When the reaction MoO2Cl2 → MoO2Cl* + Cl* at a full inhibitor layer of trimethoxy(phenyl)silane (bound by SiPh(OMe)3 → SiC8H11O2* + CH3O*; 1.1 per nm²), less one molecule per cell, on bare TiN(100) (1.78 nm² cell, gas at 10 Pa) is calculated with transition-state theory on r2SCAN+rVV10 (remark: not checked against measurements; the product can fall back, so it assumes a further step that takes 1 s; with estimated vibrations), the log₁₀ of the net reaction rate per surface site (s⁻¹) at 250 °C, side reactions ignored is -2.1, the log₁₀ of the net reaction rate per surface site (s⁻¹) at 400 °C, side reactions ignored is -1.4 and the log₁₀ of the net reaction rate per surface site (s⁻¹) at 550 °C, side reactions ignored is -1.0. We ran ωB97M-V//ωB97X-D3(BJ) on the gas-phase dissociative electron attachment e⁻ + Si(iPr)F2 → SiF2 + iPr⁻ (remark: not checked against measurements) and found that its thermochemical threshold at 0 K is 1.60 eV. We ran CCSD(T)//ωB97X-D3(BJ) on dissociative ionization of gaseous MoF2Cl2 into MoF2Cl + Cl⁺ + 2 e⁻ by electron impact (remark: not checked against measurements) and found that its thermochemical threshold at 0 K is 16.16 eV. We ran r2SCAN with semicore states on a Zn atom (bonded to 4 O at 1.92 to 2.05 Å) in amorphous In-Ga-Zn oxide (In:Ga:Zn = 2:1:2) (defect-free, quenched sample 4) (remark: such values missed their lab check; a learned potential made the glass) and found that its C_Q(⁶⁷Zn) is -16.1 MHz. When substitutional strontium on the silicon site in zincblende Ge0.5Si0.5 (atoms exchanged with reservoirs of the pure elements) is calculated with rev-vdW-DF2 with HSE06 band edges (remark: not converged with the cell's size; not checked against measurements), the defect formation energy at mid-gap is 2.06 eV and the defect charge state q (EF at midgap) is 0.00 e. When CHCCHC/Ni(111) is calculated with rev-vdW-DF2, the shortest C–Ni bond length between adsorbate and surface is 1.84 Å, the longest C-C bond length in the adsorbate is 1.44 Å and the internal C-H bond length of the adsorbate is 1.10 Å. We ran r2SCAN+rVV10 on a gain peak (mostly the symmetric C-H stretch of CH3 bonded to N) in the infrared difference spectrum (after less before, reacting groups only, field normal to the surface, 20 cm-1 line width) of the step O-H* + Hf(NEtMe)4 → O-Hf(NEtMe)3* + HNEtMe on α-cristobalite SiO2(101) surface with 4.9 single silanol groups per nm² (simulation cell of 1.6 nm²) (remark: such values missed their lab check in r2SCAN+rVV10; the product may have lower forms) and found that its harmonic wavenumber is 2927 cm-1. When an O atom (neighbours Zn at 1.98 Å (which has 5 O), Zn at 2.05 Å (4 O), In at 2.08 Å (6 O), In at 2.11 Å (5 O)) in a-In-Zn-O (cation ratio In:Zn = 1:1) (pristine structure from quench run 2, 1 eV line broadening, absolute energy scale set by the measured peak of ZnO) is calculated with r2SCAN with a full core hole (remark: not checked against measurements; a learned potential made the glass), the X-ray absorption cross-section σ at O K-edge peak 1 of 3 is 0.75 Mb, the X-ray absorption cross-section σ at the 2nd of 3 O K-edge peaks is 0.73 Mb and the photoabsorption cross-section σ at the 3rd of 3 O K-edge peaks is 1.10 Mb. We ran PBEsol on r2SCAN geometries on interstitial C (1.4 Å outside the electrode's outer plane that the polarization points towards; nearest its centre are C at 0.0 Å, Ti at 2.1 Å and Hf at 2.1 Å) in a stack of orthorhombic Hf0.5Zr0.5O2 sandwiched between two TiN(111) electrodes with 5.6 extra O/nm² (remark: atoms' shifts narrowly missed their lab check; one small model of the interface; the oxide has a head-to-head domain wall; includes a wider rearrangement of the stack) and found that its initial-state shift in the 1s binding energy of one oxygen atom caused by the defect centered 3.0 Å away is -0.21 eV, its initial-state shift in the 1s binding energy of one nitrogen atom caused by the defect centered 3.0 Å away is -0.05 eV, its change in N 1s binding energy on introducing the defect (initial-state model, 2-atom average at 3.1 Å from the defect centre) is -0.05 eV, its initial-state shift in the 1s binding energy of one oxygen atom caused by the defect centered 3.1 Å away is -0.10 eV, its change in O 1s binding energy on introducing the defect (initial-state model, 2-atom average at 3.2 Å from the defect centre) is -0.14 eV and its initial-state shift in the 1s binding energy of one oxygen atom caused by the defect centered 3.3 Å away is -0.15 eV. When an In atom (bonded to 5 O; 2.90 Å from the defect) at interstitial H (charge +1; as a hydroxyl; nearest metals In at 2.5 Å, In at 2.7 Å, In at 2.7 Å, In at 2.9 Å and In at 3.0 Å) in a-In-Ga-O (cation ratio In:Ga = 3:1) is calculated with DFT (r2SCAN) (remark: not checked against measurements; a learned potential made the glass; includes a lasting rearrangement of the glass; without the cell's charged background, about 0.2 eV higher per unit of positive charge; with the core hole its sign may differ), the initial-state indium 1s core-electron binding energy minus its mean value in the film without defects is 0.37 eV and the defect-induced initial-state shift in the In 1s binding energy of the same atom is -0.20 eV. We ran ωB97M-V/SMD//B3LYP-D4 on the aqueous oxidation of the Si-Si bond of SiF-Si at a corner of a ten-atom cage cut from silicon and capped with H, as on a (111) face (a cluster model of silicon) by H2O2 (3 further explicit waters, etchant at 1 mol/L, multistep oxidation) (remark: this method missed its lab check) and found that its free energy of the pre-reaction complex with respect to the isolated reactants at 25 °C is 28.7 kJ mol⁻¹, its ΔG of the adduct intermediate with respect to the separate reactants at 25 °C is 75.2 kJ mol⁻¹, its ΔG(TS2) vs. separated reactants (Si–O forming, Si–Si and O–O breaking, 2 H transfers, 25 °C) is 87.4 kJ mol⁻¹ and its product-complex free energy at 25 °C, referenced to the free reactants is -475.3 kJ mol⁻¹. We ran scalar-relativistic r2SCAN on a two-atom system of uncharged Cl and Pd in free space (lowest state identified, spin-unrestricted SCF) and found that its net unpaired electron count at an internuclear distance of 0.25 Å is 1, its net unpaired electron count at an internuclear distance of 0.3 Å is 3, its net unpaired electron count at an internuclear distance of 0.35 Å is 1, its net unpaired electron count at an internuclear distance of 0.4 Å is 1, its net unpaired electron count at an internuclear distance of 0.45 Å is 1 and its net unpaired electron count at an internuclear distance of 0.5 Å is 1. We ran hybrid DFT (HSE06) on Cl on O's site next to a vacancy of O in alpha-Al2O3 in R-3c (in its lowest form at each charge) (remark: not checked against measurements) and found that its relaxation volume of the defect with charge 0 is 13.9 Å3. When an O atom (bonded to 2 In and 1 Ga; 3.83 Å from the defect) at interstitial H (charge +1; as a hydroxyl; nearest metals Ga at 2.6 Å, In at 2.6 Å, In at 2.6 Å, In at 3.0 Å and Zn at 3.2 Å) in amorphous In-Ga-Zn oxide (In:Ga:Zn = 3:1:1) is calculated with DFT (r2SCAN) (remark: such values missed their lab check; a learned potential made the glass), the electric quadrupole coupling constant C_Q of the O-17 nucleus is -3.13 MHz and the quadrupolar asymmetry parameter ηQ is 0.32. When the [111] asymmetric tilt GB, 19.1°, (-1 5 -4)/(-1 2 -1), in fcc Cu is calculated with DFT (r2SCAN) (remark: a lower structure may exist; may depend on the cell's size), the largest-hole radius (distance to nearest atomic nucleus) is 1.95 Å. We ran r2SCAN+rVV10 on the reaction [C4H9O]* + Ru(tmm)(CO)3 → [C4H9O]Ru(tmm)(CO)2* + CO (Ru(tmm)(CO)3 = tricarbonyl(trimethylenemethane)ruthenium) at a full inhibitor layer of butanal (bound by butanal + H* → C4H9O*; 3.0 per nm²), less one molecule per cell, on m-ZrO2(-111) hydroxylated with 4.5 bridging OH nm⁻² (supercell area of 1.33 nm²) (remark: not checked against measurements; the separated products may be too high) and found that its reaction energy from the separated reactants to the separated products is 1.15 eV. When the gas-phase reaction BH2(iBu) → BH2 + iBu is calculated with PBE0-D3(BJ) (remark: not checked against measurements), the BDE_298 is 422.4 kJ mol⁻¹ and the entropy of reaction at 298 K and 1 bar is 166 J/(mol K). We ran DFT (r2SCAN) on an O atom (bonded to 3 Ga; 3.86 Å from the defect) at interstitial H (charge -1; as a hydroxyl; nearest metals Ga at 2.5 Å, Ga at 2.5 Å, Zn at 2.6 Å, Zn at 2.7 Å and Ga at 3.1 Å) in a-Ga-Zn-O (cation ratio Ga:Zn = 2:1) (remark: not checked against measurements; a learned potential made the glass; metals trap two of the electrons, and in HSE06 such forms are almost never as stable as charge +1; includes a lasting rearrangement of the glass; without the cell's charged background, about 0.2 eV higher per unit of positive charge; with the core hole its sign may differ) and found that its initial-state oxygen 1s core-electron binding energy minus its mean value in the film without defects is -0.18 eV and its defect-induced initial-state shift in the O 1s binding energy of the same atom is -0.05 eV. We ran ωB97M-V//ωB97X-D3(BJ) on gaseous In(C5Me5)Me⁻ (rearranged, anion of: methyl(pentamethylcyclopentadienyl)indium) (remark: a structure keeps a stray imaginary mode) and found that its ground-state spin multiplicity (2S + 1) is 1. When a free-standing (100) slab of monoclinic (P21/c) HfO2 with 6 cation layers (adsorbate-free) is calculated with LDA on r2SCAN+rVV10 geometries (remark: not checked against measurements), the surface energy γ (mean of both faces) is 2.04 J m⁻², the ΔE_tot w.r.t. the bulk P21/c phase is 575.8 meV per cation and the magnitude of the vacuum potential step across the slab is 0.00 eV. When substitutional carbon on the nitrogen site in ordered In0.125Al0.875N in Cm (ordered alloy, Wyckoff position 2a, coordinated by 4 Al at an average distance of 1.92 Å) is calculated with r2SCAN with HSE06 band edges (remark: this method missed its lab check on levels), the zero-phonon energy for electron capture at a centre of charge 0 is 2.77 eV, the dFC (electron capture, initial charge state 0) is 0.77 eV, the average phonon energy for electron capture in charge state 0 is 75 meV, the lower bound on the Huang–Rhys factor S for electron capture in charge state 0 is 10.3, the classical NMP barrier (e⁻ capture, initial charge state 0) is 1.29 eV and the luminescence band width at 300 K for capture of an electron by the defect with charge 0 is 0.60 eV. When an H atom (neighbours Zn at 1.60 Å (which has 3 O), Ga at 1.95 Å (4 O); nearest O at 2.46 and 2.52 Å) at an O vacancy holding one H (charge 0; as H on metal; the missing O was bonded to 2 Ga and 1 Zn; nearest metals Ga at 1.9 Å, Zn at 1.9 Å, Ga at 2.5 Å, Ga at 3.2 Å and In at 3.4 Å) in In-Ga-Zn oxide (amorphous, 1:3:2 metal atomic ratio) is calculated with DFT (r2SCAN) (remark: a learned potential made the glass; this form is never the stable one in HSE06), the Ns↑ − Ns↓ in the atom's PAW sphere is 0.003 electrons. We ran B2GP-PLYP-D3(BJ)//ωB97X-D3(BJ) on the gas-phase dissociative ionization e⁻ + TeCl(SMe) → TeCl + SMe⁺ + 2 e⁻ (remark: not checked against measurements) and found that its thermochemical threshold at 0 K is 11.33 eV. We ran r2SCAN + harmonic transition-state theory on vacant O site near the boundary between non-crystalline SiO2 and non-crystalline InGaZnO4 (1.2 Å into the amorphous InGaZnO4 from interface 2, total charge +1, reaction: H in the O vacancy → the vacancy + H on a nearby anion) (remark: one path at one site in one model; only H's modes are counted; no tunnelling; not checked against measurements) and found that its forward-rate isotope ratio, H over D, at T = 125 °C is 1.8 and its forward-rate isotope ratio, H over D, at T = 400 °C is 1.5.